DFT results

Zr(OtBu)4 adsorbed on hydroxylated α-Al2O3(0001), with 15.3 bridging OH per nm², intact molecule, surface coverage 0.73 nm^-2
functional: r2SCAN+rVV10
q_ads (Bader, net): 0.01 e
vacuum-level change caused by the adsorbate: -0.10 eV

gas-phase reaction Al(CH3CH(CH2)CH3)2(dmap) → Al(CH3NCH2CH(CH3)O)(CH3CH(CH2)CH3)2 + CH3, dmap: 1-dimethylamino-2-propoxide
functional: ωB97M-V//PBE0-D3(BJ)
remark: not checked against measurements
reaction enthalpy ΔrH at T = 298 K: 327.7 kJ mol⁻¹

bare amorphous InGaZnO4, Si atom (in H2ISi; bonded to 2 H and I, and to O of the surface) of reacted SiH2I2 (split into H2ISi (on O) and I (on Zn)), coverage 0.86 per nm²
functional: r2SCAN on r2SCAN+rVV10 geometries
remark: one small patch, and a learned potential made the glass; other products may be lower
Bader atomic charge q(Si) in the electronic ground state: 2.67 e
Bader charge on Si in the core-hole state, including the charge of the hole: 1.85 e
Bader electron gain ΔN of the adsorbate in response to core ionization (overestimates the transferred charge): 0.29

wurtzite aluminum nitride in P63mc, V_{Al}–Si_{Al} center, most stable configuration of each charge state
functional: hybrid DFT (HSE06)
remark: not checked against measurements
Ω_rel for q = -1 with EF at the valence-band maximum: 1.0 Å³
defect relaxation volume in charge state -1 at EF = E_CBM: -5.9 Å³
dΔE_f/dε for (001) in-plane biaxial strain (positive in tension), q = -1, εF = 0 at the VBM: -146 meV/%
strain derivative of the defect formation energy for uniaxial stress along [100] (tensile strain positive), charge state -1, EF at the VBM, minimum over defect orientations: -71 meV/%
maximum strain derivative of the defect formation energy over orientations, uniaxial tension along [100], charge state -1, Fermi level at the VBM: -26 meV/%

Ag_4 on TiN(111) whose next N layer is fully replaced by NH, no reaction with the surface
functional: r2SCAN+rVV10
remark: this method missed its lab check; a larger cell may hold a lower, longer shape; an idealized termination
energy of the heaped or upright form less the flat-lying form: -0.25 eV

gas-phase reaction AsH2(NHMe) → AsH + MeNH2
functional: ωB97M(2)//PBE0-D3(BJ)
remark: not checked against measurements; the products need a change of spin
Δ‡H at 298 K (one step): 191.3 kJ mol⁻¹

wurtzite AlN with Mg on 8.33% of the cation sites and Ge on 8.33% of the cation sites, stress-free, one quasi-random Al40Mg4Ge4N48 cell
functional: r2SCAN+rVV10
mean Born effective charge of N, ⊥ c: -2.52 e
mean Z*zz of N (z ∥ c): -2.67 e

substitutional hydrogen on an oxygen site, H_O, in amorphous indium gallium zinc oxide (In:Ga:Zn = 3:2:1), q = -1, H–In = 1.77 Å, nearest O at 2.64 Å from H
functional: DFT (r2SCAN)
remark: a learned potential made the glass; this method's wavenumbers just missed their lab check
frequency of the highest harmonic H mode: 1597 cm⁻¹
net atomic charge of H from Bader analysis: -0.42 e

scission of surface-bound Al(CH2CHCH2)(C2H5) into surface-bound Al(C2H5) and CH2CHCH2 on the Al/Co termination of CoAl(110)
functional: rev-vdW-DF2
stretched Al-C bond length in the TS geometry (bond breaking): 3.28 Å
ν‡ (magnitude of the imaginary frequency, fixed slab): 79 cm⁻¹
q_Bader(ads) at the TS: 0.05 e
ZPE(TS) − ZPE(reactant state): -0.05 eV

IrF2 adsorbed on IrAl(110) exposing both Al and Ir atoms
functional: rev-vdW-DF2
shortest Ir-Ir bond length at the adsorbate/surface interface: 2.60 Å
shortest adsorbate-to-substrate Ir–Al bond distance: 2.87 Å
shortest adsorbate-to-substrate F–Al bond distance: 1.85 Å
adsorbate Ir–F bond length: 2.02 Å

CH3CH2OH adsorbed on the (0001) face of ruthenium already covered with 1.9 cyclopentadienyl ligands per square nanometer, periodic surface cell of 1.59 square nanometres
functional: rev-vdW-DF2
remark: this method missed its lab check on clean surfaces
energy of adsorption (negative = exothermic): -0.68 eV

second transition state in the aqueous cleavage of the Si-C bond of SiF3-CH3 (a cluster model of a low-k organosilicate) by F⁻, 4 further explicit waters, etchant at 1 mol/L, associative path; at this point: Si-O forms
functional: B3LYP-D4/C-PCM
Si-C bond distance (bond to the leaving group): 1.866 Å
imaginary-mode frequency νi (magnitude): 42 cm⁻¹
internuclear distance of the nascent Si–O bond: 2.672 Å
∠(forming bond, bond to LG): 178 °

C dangling bond back-bonded to three Si atoms near the interface of SiO2 on the polar (0001) and (000-1) faces of 4H-SiC, 0.8 Å into the 4H-SiC from interface 2, the C face, (000-1), of 4H-SiC against SiO2, total charge +1, reaction: among the atoms of C-H + H on an anion, a step that breaks C-H and C-H and forms H-H
functional: hybrid DFT (HSE06)
remark: one path at one site in one model; this method missed its lab check
reaction energy: 2.03 eV

diffusion of the Ti vacancy along the coincidence interface of C54 TiSi2(001) with bcc Ta(110), matched at 6:15 surface cells, rotated by 10.7°, Ta strained by 1.6% and 0.2%, with a the shortest axis and c the longest
functional: DFT (PBEsol)
remark: the same calculation in r2SCAN missed its lab check; an idealized interface
E_segr vs the same defect in bulk TiSi2 (<0 = bound): -2.30 eV

gas-phase reaction TiH4 + NH3 → TiH3(NH2) + H2
functional: transition-state theory on PBE0-D3(BJ)
remark: not checked against measurements; the reactants first form a complex; the barrier from the reactants' complex may be much higher; at the collision or kT/h limit
base-10 logarithm of the per-molecule reaction rate in s⁻¹ at 200 °C and p(co-reactant) = 100 Pa: 7.0
base-10 logarithm of the per-molecule reaction rate in s⁻¹ at 300 °C and p(co-reactant) = 100 Pa: 7.0
base-10 logarithm of the per-molecule reaction rate in s⁻¹ at 400 °C and p(co-reactant) = 100 Pa: 6.9

amorphous Ga-Zn oxide (Ga:Zn = 5:1), O atom (bonded to 3 Ga; 3.48 Å from the defect) at an O vacancy (charge +2; the missing O was bonded to 1 Ga and 2 Zn; nearest metals Ga at 2.3 Å, Zn at 2.9 Å, Ga at 2.9 Å, Zn at 2.9 Å and Ga at 3.3 Å)
functional: HSE06 on r2SCAN geometries
remark: such values missed their lab check; a learned potential made the glass
C_Q(¹⁷O): 5.64 MHz